Calculated properties

DFT (r2SCAN) run on single interstitial Tl atom in a-Si3N4, charge state +2, ground-state site in each structural model, averaged over models (remark: a learned potential made the glass; charge or spin leaves the guest in some cells; the guest binds to a flaw of the glass in some cells) finished: Bader charge on the Tl atom = 0.85 e, total spin moment of the cell = 1 μB